Formula, Space group, System, Theory, Calculated smallest direct gap [eV]
Ga3In2P2Sb3, No. 8, "(010) surface plane, 6.4 Å thick film", HSE06 hybrid DFT, 1.138